Y$_{2}$VIr$_{3}$ [R$\bar{3}$m], neutral antisite yttrium on the vanadium sublattice ($\mathrm{Y_{V}}$), 24-atom supercell, referenced to the pure elements by r2SCAN => formation energy E$_{f}$ 1.18 eV
MgRh$_{2}$Al [P4/mmm], neutral antisite rhodium on the magnesium sublattice ($\mathrm{Rh_{Mg}}$), cell size N$_{atoms}$ = 32 by PBEsol => near-Fermi-level density of states (DOS, window half-width ≈ 0.4 eV) 0.449 states/eV per atom
Ca$_{2}$AgGa$_{3}$Ge$_{4}$ [P$\bar{4}$m2] by LDA => near-Fermi-level density of states (DOS, window half-width ≈ 0.4 eV) 0.340 states/eV per atom
TiRu$_{5}$Si$_{4}$ [P4/mmm], (101) slab, 5.8 Å slab by r2SCAN => surface energy 2.71 J m⁻²
Mg$_{2}$NiGa$_{3}$, (010)-cut slab, thickness t ≈ 8 Å (ordered-cell indices), In substitution at the outermost Mg sites by r2SCAN => near-Fermi-level density of states (DOS, window half-width ≈ 0.2 eV) 0.340 states/eV per atom
VRuCoGa [F$\bar{4}$3m] by HSE06 => near-Fermi-level density of states (DOS, window half-width ≈ 0.2 eV) 0.322 states/eV per atom, spin polarization near the Fermi level 99.88 %, largest single-site spin moment (m$_{max}$) 1.584 Bohr magnetons
Pb$_{4}$Sn$_{4}$Se$_{2}$SbTe$_{5}$ [Cm], two dopants in close proximity by r2SCAN (remark: doubtful: the cell may not be fully relaxed) => pair association energy (negative favors association) -0.054 eV
TaPtS$_{2}$Se$_{2}$ [Cm] by r2SCAN+D3(BJ) => average volume per atom 20.7 Å³/atom